Calculated properties

According to harmonic transition-state theory on RPBE//rev-vdW-DF2, the loss of one H atom from adsorbed CH$_2$CCH to the Mo(111) surface, leaving CHCCH* and H* has a log10 of the forward rate coefficient in s⁻¹ at 200 °C of 6.5, a log10 of the forward rate coefficient in s⁻¹ at 300 °C of 7.7, a log10 of the forward rate coefficient in s⁻¹ at 400 °C of 8.5 and a log10 k$_b$ (s⁻¹ per site, unit coverages) at 300 °C of 5.8. According to harmonic transition-state theory on optB88-vdW//rev-vdW-DF2, the elementary step SiF$_2$N(CH$_3$)$_2$* → SiFN(CH$_3$)$_2$* + F* on the Ru/Si-terminated (110) surface of RuSi in the CsCl structure type (remark: the same calculation in rev-vdW-DF2 missed its lab check on barriers) has a log10 of the forward rate coefficient in s⁻¹ at 200 °C of 4.9, a log10 of the forward rate coefficient in s⁻¹ at 300 °C of 6.5, a log10 of the forward rate coefficient in s⁻¹ at 400 °C of 7.7 and a log10 k$_b$ (s⁻¹ per site, unit coverages) at 300 °C of 11.6. According to harmonic transition-state theory on rev-vdW-DF2, the reaction Rh(C2H4)(Cp)* → Rh(C2H4)* + (Cp)* on Si-terminated MnP-type RhSi(011) (axes b < a < c) (remark: this method missed its lab check on barriers; the barrier may be far too high, as the path may not begin at the reactant's lowest pose; DFT didn't follow the whole path) has a log10 of the forward rate coefficient in s⁻¹ at 200 °C of 7.0, a log10 of the forward rate coefficient in s⁻¹ at 300 °C of 7.9, a log10 of the forward rate coefficient in s⁻¹ at 400 °C of 8.6 and a log10 k$_b$ (s⁻¹ per site, unit coverages) at 300 °C of 7.4. At the harmonic transition-state theory on r²SCAN+rVV10//rev-vdW-DF2 level, the reaction Ru(CH2CHCHCH)* → Ru* + CH2CHCHCH* on Ru(0001) (remark: the same calculation in rev-vdW-DF2 missed its lab check on barriers) shows a log10 of the forward rate coefficient in s⁻¹ at 200 °C of 7.4, a log10 of the forward rate coefficient in s⁻¹ at 300 °C of 8.4, a log10 of the forward rate coefficient in s⁻¹ at 400 °C of 9.0 and a log10 k$_b$ (s⁻¹ per site, unit coverages) at 300 °C of 6.3. According to harmonic transition-state theory on optB88-vdW//rev-vdW-DF2, the reaction NiO(EtCp)* → Ni(EtCp)* + O* on Ni(111) (remark: the same calculation in rev-vdW-DF2 missed its lab check on barriers) has a log10 of the forward rate coefficient in s⁻¹ at 200 °C of 11.0, a log10 of the forward rate coefficient in s⁻¹ at 300 °C of 11.3, a log10 of the forward rate coefficient in s⁻¹ at 400 °C of 11.5 and a log10 k$_b$ (s⁻¹ per site, unit coverages) at 300 °C of 9.8. According to harmonic transition-state theory on optB88-vdW//rev-vdW-DF2, the reaction Ta(NH3)Cp(CO)* → Ta(NH2)Cp(CO)* + H* on N-terminated ε-TaN(10-11) (remark: the same calculation in rev-vdW-DF2 missed its lab check on barriers; the barrier may be far too high, as the path may not begin at the reactant's lowest pose) has a log10 of the forward rate coefficient in s⁻¹ at 200 °C of 5.7, a log10 of the forward rate coefficient in s⁻¹ at 300 °C of 7.1, a log10 of the forward rate coefficient in s⁻¹ at 400 °C of 8.1 and a log10 k$_b$ (s⁻¹ per site, unit coverages) at 300 °C of -7.3. According to harmonic transition-state theory on RPBE//rev-vdW-DF2, cyclo[CCH$_2$CH$_2$CH(O)CHCH$_2$CH$_2$CH]* + * → cyclo[CCH(O)CH$_2$CH$_2$CCHCH$_2$CH$_2$]* + H* over Rh(211) has a log10 of the forward rate coefficient in s⁻¹ at 200 °C of 10.9, a log10 of the forward rate coefficient in s⁻¹ at 300 °C of 11.3, a log10 of the forward rate coefficient in s⁻¹ at 400 °C of 11.5 and a log10 k$_b$ (s⁻¹ per site, unit coverages) at 300 °C of 13.1. According to harmonic transition-state theory on optB88-vdW//rev-vdW-DF2, the reaction Al(Me-amd)Cl2* → Al(Me-amd)Cl* + Cl* on Al-terminated θ-CuAl2(001) (Me-amd: N,N'-dimethylacetamidinate) (remark: the same calculation in rev-vdW-DF2 missed its lab check on barriers) has a log10 of the forward rate coefficient in s⁻¹ at 200 °C of 8.5, a log10 of the forward rate coefficient in s⁻¹ at 300 °C of 9.3, a log10 of the forward rate coefficient in s⁻¹ at 400 °C of 9.9, a log10 k$_b$ (s⁻¹ per site, unit coverages) at 300 °C of 8.3 and a log10 of the reactive uptake coefficient per gas-surface collision at T = 300 °C of 0.0. At the harmonic transition-state theory on rev-vdW-DF2 level, the surface reaction Ti(NH$_2$)F$_3$_ads → Ti(NH$_2$)F$_2$_ads + F_ads on TiN(100), N/Ti termination (remark: this method missed its lab check on barriers) shows a log10 of the forward rate coefficient in s⁻¹ at 200 °C of -6.5, a log10 of the forward rate coefficient in s⁻¹ at 300 °C of -3.0, a log10 of the forward rate coefficient in s⁻¹ at 400 °C of -0.5 and a log10 k$_b$ (s⁻¹ per site, unit coverages) at 300 °C of 7.2. At the harmonic transition-state theory on optB88-vdW//rev-vdW-DF2 level, the reaction SiIN(CH3)2* → SiN(CH3)2* + I* on Si-terminated TiSi(210) (axes b < c < a) (remark: the same calculation in rev-vdW-DF2 missed its lab check on barriers) shows a log10 of the forward rate coefficient in s⁻¹ at 200 °C of 12.5, a log10 of the forward rate coefficient in s⁻¹ at 300 °C of 12.5, a log10 of the forward rate coefficient in s⁻¹ at 400 °C of 12.5 and a log10 k$_b$ (s⁻¹ per site, unit coverages) at 300 °C of 12.7. At the harmonic transition-state theory on rev-vdW-DF2 level, the reaction Co(CO)2* → Co(CO)* + CO* on Si-terminated CoSi2(111) (remark: this method missed its lab check on barriers) shows a log10 of the forward rate coefficient in s⁻¹ at 200 °C of 12.1, a log10 of the forward rate coefficient in s⁻¹ at 300 °C of 12.2, a log10 of the forward rate coefficient in s⁻¹ at 400 °C of 12.3 and a log10 k$_b$ (s⁻¹ per site, unit coverages) at 300 °C of 8.6. According to harmonic transition-state theory on RPBE//rev-vdW-DF2, the surface reaction SiF$_2$CH$_3$_ads → SiFCH$_3$_ads + F_ads on NiSi(111), Ni/Si termination has a log10 of the forward rate coefficient in s⁻¹ at 200 °C of 3.6, a log10 of the forward rate coefficient in s⁻¹ at 300 °C of 5.1, a log10 of the forward rate coefficient in s⁻¹ at 400 °C of 6.2 and a log10 k$_b$ (s⁻¹ per site, unit coverages) at 300 °C of 2.7. According to harmonic transition-state theory on RPBE//rev-vdW-DF2, loss of hydrogen to the surface, cyclo[CH(SiH$_3$)CHCHCHCH]* → cyclo[CH(SiH$_2$)CHCHCHCH]* + H*, on Si-terminated C54-TiSi$_2$(111) (remark: the reactant is unbound in this method, so this means little) has a log10 of the forward rate coefficient in s⁻¹ at 200 °C of 10.7, a log10 of the forward rate coefficient in s⁻¹ at 300 °C of 11.0 and a log10 of the forward rate coefficient in s⁻¹ at 400 °C of 11.2. At the harmonic transition-state theory on r²SCAN+rVV10//rev-vdW-DF2 level, the elementary step *BF → *B + *F on W(110) (remark: the same calculation in rev-vdW-DF2 missed its lab check on barriers) shows a log10 of the forward rate coefficient in s⁻¹ at 200 °C of -2.2, a log10 of the forward rate coefficient in s⁻¹ at 300 °C of 0.4, a log10 of the forward rate coefficient in s⁻¹ at 400 °C of 2.2 and a log10 k$_b$ (s⁻¹ per site, unit coverages) at 300 °C of 3.0. According to harmonic transition-state theory on optB88-vdW//rev-vdW-DF2, the loss of one H atom from adsorbed NH$_3$ to the Ir(111) surface, leaving NH$_2$* and H*, at a fluorine precoverage of 7.8 atoms per nm² (supercell area of 1.03 nm²) (remark: the same calculation in rev-vdW-DF2 missed its lab check on clean surfaces' barriers) has a log10 of the forward rate coefficient in s⁻¹ at 200 °C of -7.3, a log10 of the forward rate coefficient in s⁻¹ at 300 °C of -3.7, a log10 of the forward rate coefficient in s⁻¹ at 400 °C of -1.1 and a log10 k$_b$ (s⁻¹ per site, unit coverages) at 300 °C of 6.3. According to harmonic transition-state theory on rev-vdW-DF2, cleavage of fluorine from surface-bound SiHF$_2$, with SiHF and F both staying adsorbed, on tetragonal MoSi$_2$(112) terminated by silicon (remark: this method missed its lab check on barriers; the saddle is mainly another motion than the bond's breaking) has a log10 of the forward rate coefficient in s⁻¹ at 200 °C of 7.9, a log10 of the forward rate coefficient in s⁻¹ at 300 °C of 8.6, a log10 of the forward rate coefficient in s⁻¹ at 400 °C of 9.1 and a log10 k$_b$ (s⁻¹ per site, unit coverages) at 300 °C of 7.2. At the harmonic transition-state theory on rev-vdW-DF2 level, the surface reaction Mo(HF)(NH)F$_5$(ads) → Mo(NH)F$_5$(ads) + HF(ads) on Mo/N-terminated β-Mo$_2$N(001) (remark: this method missed its lab check on barriers; a bond is so stretched that an adsorbate may be little more than its pieces; only an estimate, as no saddle converged) shows a log10 of the forward rate coefficient in s⁻¹ at 200 °C of 12.9, a log10 of the forward rate coefficient in s⁻¹ at 300 °C of 12.8 and a log10 of the forward rate coefficient in s⁻¹ at 400 °C of 12.8. According to harmonic transition-state theory on RPBE//rev-vdW-DF2, the reaction Ni(tmeda)Cl2* + SiI3* → Ni(tmeda)Cl* + SiClI3* on Si-terminated NiSi2(111) (tmeda: tetramethylethylenediamine) (remark: the path may rise further; only an estimate, as no saddle converged) has a 200 °C forward rate constant per site at unit coverages, log10(k/s⁻¹) of 4.2, a 300 °C forward rate constant per site at unit coverages, log10(k/s⁻¹) of 5.5, a 400 °C forward rate constant per site at unit coverages, log10(k/s⁻¹) of 6.5 and a log10 k$_b$ (s⁻¹ per site, unit coverages) at 300 °C of 3.2. According to harmonic transition-state theory on optB88-vdW//rev-vdW-DF2, the CHCHCHCHCC + O → CCHCHCHCC + OH reaction with all species adsorbed on Cu(111) (remark: the same calculation in rev-vdW-DF2 missed its lab check on barriers) has a 200 °C forward rate constant per site at unit coverages, log10(k/s⁻¹) of 5.1, a 300 °C forward rate constant per site at unit coverages, log10(k/s⁻¹) of 6.6, a 400 °C forward rate constant per site at unit coverages, log10(k/s⁻¹) of 7.6 and a log10 k$_b$ (s⁻¹ per site, unit coverages) at 300 °C of 2.7. According to harmonic transition-state theory on optB88-vdW//rev-vdW-DF2, the elementary step Al(CH$_3$)$_2$* + TaCl$_5$* → Al(CH$_3$)$_2$Cl* + TaCl$_4$* on Al-terminated Al$_3$Ta(110) (remark: the same calculation in rev-vdW-DF2 missed its lab check on barriers) has a 200 °C forward rate constant per site at unit coverages, log10(k/s⁻¹) of 12.1, a 300 °C forward rate constant per site at unit coverages, log10(k/s⁻¹) of 12.1 and a 400 °C forward rate constant per site at unit coverages, log10(k/s⁻¹) of 12.1.